Computed values

| formula | symmetry | functional | result |
|---|---|---|---|
| Cr2Ge2O7 | No. 12 | r2SCAN+U | hole mass along the b-axis 2.6 m₀; hole eff. mass (22° from ab-plane normal) 9.2 m₀; hole effective mass at 12° from [10−1] 43 m₀ |
| BaSeS2 | No. 113 | r2SCAN+rVV10 | mh* (ab plane) 1.5 m₀; hole effective mass along the c axis 1.4 m₀ |
| Na3Rh3TiS8 | R-3m | r2SCAN meta-GGA | mh* (ab plane) 2.8 m₀; hole effective mass along the c axis 2.0 m₀ |
| Nd3TaO7 | No. 63 | r2SCAN meta-GGA | hole mass along the b-axis 1.1 m₀; mh* along a 2.4 m₀; hole effective mass along the c axis 4.9 m₀ |
| BiRuO4 | Cmcm | r2SCAN meta-GGA | mh* along a 1.5 m₀; hole mass along the b-axis 6.4 m₀; hole effective mass along the c axis 6.5 m₀ |
| C4H12N18O4Zn | No. 14 | r2SCAN+rVV10 | hole effective mass along the c axis 3.0 m₀; hole mass along the b-axis 28 m₀ |
| C13H14FIN2 | No. 2 | r2SCAN+rVV10 | effective mass of holes at 2° to the a-axis 15 m₀; hole effective mass at 7° from [01−1] 30 m₀ |
| Ag(HF2)2F2 | C2/m | r2SCAN+rVV10 | hole mass along the b-axis 3.1 m₀; mh* along a 3.7 m₀ |
| AgPF6 | No. 166 | r2SCAN+rVV10 | mh* (ab plane) 15 m₀; hole effective mass along the c axis 20 m₀ |
| La3(TeO6)(BO3) | No. 173 | r2SCAN meta-GGA | mh* (ab plane) 28 m₀; hole effective mass along the c axis 9.9 m₀ |
| Ag3VS4 | No. 15 | r2SCAN meta-GGA | hole mass along the b-axis 0.88 m₀; mh at 14° to [001] 2.4 m₀; hole effective mass mh* at 14° from the (100) normal 3.1 m₀ |
| Na2TlGaF6 | No. 146 | r2SCAN meta-GGA | mh* (ab plane) 5.4 m₀; hole effective mass along the c axis 7.6 m₀ |
| Rh2O3(II)-type Al2O3 | - | r2SCAN meta-GGA | mh* along a 1.4 m₀; hole effective mass along the c axis 5.7 m₀; hole mass along the b-axis 6.9 m₀ |
| Bi2O3 | No. 137 | r2SCAN meta-GGA | mh* (ab plane) 2.0 m₀; hole effective mass along the c axis 2.6 m₀ |
| LaUO2(CN2) | No. 8 | r2SCAN meta-GGA | hole mass along the b-axis 10 m₀; mh at 4° to [001] 23 m₀ |
| KReF5 | No. 15 | r2SCAN meta-GGA | mh* along a 28 m₀; hole mass along the b-axis 38 m₀ |
| Cs2SnI2Cl4 | No. 139 | r2SCAN+rVV10 | mh* (ab plane) 2.1 m₀; hole effective mass along the c axis 0.92 m₀ |
| C13H16O3 | No. 4 | r2SCAN+rVV10 | mh at 2° to [001] 12 m₀; hole mass along the b-axis 16 m₀; hole effective mass mh* at 2° from the (100) normal 18 m₀ |
| Ta3SeBr6Cl | P3m1 | r2SCAN+rVV10 | mh* (ab plane) 8.0 m₀; hole effective mass along the c axis 7.7 m₀ |
| TlLaTiO4 | P4/nmm | r2SCAN+rVV10 | mh* (ab plane) 0.77 m₀; hole effective mass along the c axis 6.0 m₀ |
| forsterite (Mg2SiO4) | - | r2SCAN meta-GGA | mh* along a 1.7 m₀; hole mass along the b-axis 2.1 m₀; hole effective mass along the c axis 6.1 m₀ |
| C14H8N2O2 | No. 14 | r2SCAN+rVV10 | effective mass of holes at 5° to the a-axis 3.6 m₀; hole eff. mass (5° from ab-plane normal) 21 m₀; hole mass along the b-axis 30 m₀ |
| SrSiTeO6 | P-31c | r2SCAN meta-GGA | mh* (ab plane) 8.9 m₀; hole effective mass along the c axis 6.7 m₀ |
| C8H15ClN2O | No. 2 | r2SCAN+rVV10 | hole effective mass at 8° from [1−10] 2.0 m₀; hole effective mass at 9° from [110] 12 m₀ |
| Rb(NH3)2Br | C2/c | r2SCAN+rVV10 | hole effective mass mh* at 10° from the (100) normal 1.5 m₀; hole mass along the b-axis 10 m₀; mh at 10° to [001] 12 m₀ |
| PdSiSe3 | No. 12 | r2SCAN+rVV10 | hole eff. mass (9° from ab-plane normal) 0.94 m₀; effective mass of holes at 9° to the a-axis 1.5 m₀; hole mass along the b-axis 2.0 m₀ |
| hexagonal LiCdBO3 | - | r2SCAN meta-GGA | mh* (ab plane) 2.0 m₀; hole effective mass along the c axis 2.6 m₀ |
| Rb2PdTe3O12 | R-3m | r2SCAN meta-GGA | mh* (ab plane) 5.0 m₀; hole effective mass along the c axis 2.3 m₀ |
| Li4CoPoO6 | No. 5 | r2SCAN+U | hole mass along the b-axis 1.6 m₀; effective mass of holes at 6° to the a-axis 3.3 m₀; hole eff. mass (6° from ab-plane normal) 13 m₀ |
| K7Cu3O8 | No. 2 | r2SCAN meta-GGA | [1−10] hole mass 8.3 m₀; hole effective mass at 16° from [101] 19 m₀ |
| BaFeNpO5 | No. 15 | r2SCAN+U | hole mass along the b-axis 6.3 m₀; hole effective mass mh* at 19° from the (100) normal 8.3 m₀; mh at 19° to [001] 25 m₀ |
| CsTeF5 | No. 62 | r2SCAN meta-GGA | hole mass along the b-axis 7.8 m₀; mh* along a 29 m₀; hole effective mass along the c axis 42 m₀ |